Computed values

PBEsol run on fcc Ir Σ9 (114)[1-10] symmetrical tilt grain boundary with N impurity, one impurity atom per 1.25 nm² (remark: the same calculation in r2SCAN missed its lab check) finished: minimum segregation energy over all sites, relative to an interstitial site in bulk Ir (negative if bound) = -1.75 eV